First-principles data

NdNi2Si in Cmcm / r2SCAN meta-GGA (remark: 4f moments left out) / magnetic moment: 0.00 μB per atom
K4UO5 in P-1 / r2SCAN meta-GGA / volume: 17.9 Å³ per atom